DFT results

Calculations on Ta2VC3 (Immm) with GGA-PBE yield a density of states within about 0.2 eV of the Fermi level of 0.429 states/eV per atom.
With GGA-PBEsol, we obtain for the (11-20) surface plane of strontium disilicide (SrSi2) (P-3m1) (9.9 Å thin film) (remark: doubtful) a density of states within about 0.2 eV of the Fermi level of 0.262 states/eV per atom.
With LDA (VWN), we obtain for a two-dimensional (2D) nanosheet of 1T-niobium disulphide (1 layer thick) a density of states within about 0.2 eV of the Fermi level of 0.606 states/eV per atom.
Calculations on the (010) surface plane of VNbO4 (P21/c) (9.4 Å thin film) with r²SCAN+D3(BJ) yield a density of states within about 0.2 eV of the Fermi level of 0.292 states/eV per atom, a spin polarisation near the Fermi level of 100 % and a largest spin moment on one atom of 1.531 μB.
With r²SCAN, we obtain for the (010) surface of CoNiAl2 (Pmc21) (4.9 Å film) a density of states within about 0.2 eV of the Fermi level of 0.451 states/eV per atom.
Calculations on the (100) surface plane of TiGeSi (Fdd2) (3.7 Å thin film) with GGA-PBE yield a density of states within about 0.2 eV of the Fermi level of 0.657 states/eV per atom.
Calculations on L10 PdPt (P4/mmm) with GGA-PBEsol yield a density of states within about 0.2 eV of the Fermi level of 1.854 states/eV per atom and a mean Fermi velocity of 3.343 10⁵ m/s.
With GGA-PBE, we obtain for the (0001) surface plane of α-cobalt (P63/mmc) (17.8 Å thin film) a density of states within about 0.2 eV of the Fermi level of 0.887 states/eV per atom, a spin polarisation near the Fermi level of -65.95 % and a largest spin moment on one atom of 1.833 μB.
Calculations on the (10-10) surface of Zr2BC (R-3m) (5.8 Å film) with GGA-PBE yield a density of states within about 0.2 eV of the Fermi level of 0.699 states/eV per atom.
Calculations on a (0001) thin film of MgAl2 (slab thickness ca. 7 Å, Miller indices {111} referred to the underlying cubic lattice) with LDA+SOC (remark: doubtful) yield a density of states within about 0.2 eV of the Fermi level of 0.605 states/eV per atom.
With LDA, we obtain for the (110) surface plane of TiReFeCo (P4mm) (4.2 Å thin film) a density of states within about 0.2 eV of the Fermi level of 1.318 states/eV per atom, a spin polarisation near the Fermi level of -16.21 % and a largest spin moment on one atom of 1.521 μB.
Calculations on the (001) surface plane of dititanium nitride (Ti2N) (I41/amd) (10.9 Å thin film) with RPBE yield a density of states within about 0.2 eV of the Fermi level of 0.582 states/eV per atom.